formula; symmetry; case; functional; result
Bi2CuAlS5; Cmc21; ISPIN = 1; r2SCAN+rVV10; "density 5.58 g/cm³; cohesive energy 3.79 eV/atom"
TaRhGe; Pnma; -; r2SCAN+D4; "density 13.04 g/cm³; energy above competing phases 9 meV/atom; states at Fermi level 0.17 per eV per atom"
Ru2SiO7; P21; -; r2SCAN+rVV10; "density 4.87 g/cm³; energy above competing phases 32 meV/atom; cohesive energy 5.45 eV/atom"
BeWO3; P21/c; -; r²SCAN; "density 8.57 g/cm³; energy above competing phases 68 meV/atom; cohesive energy 6.44 eV/atom"
Mn2IrAl; I-4m2; -; r²SCAN; "density 9.90 g/cm³; energy above competing phases -28 meV/atom; cohesive energy 4.87 eV/atom; states at Fermi level 0.42 per eV per atom"
Li6Al3TaF20; Cmm2; -; r²SCAN; "density 3.64 g/cm³; energy above competing phases 72 meV/atom; cohesive energy 4.99 eV/atom"
Gd3Sc5O12; Ia-3d; -; r²SCAN; "density 5.54 g/cm³; energy above competing phases 91 meV/atom; cohesive energy 7.04 eV/atom"
CaVN2; R-3m; -; PBEsol; "density 4.69 g/cm³; energy above competing phases 187 meV/atom; states at Fermi level 0.51 per eV per atom"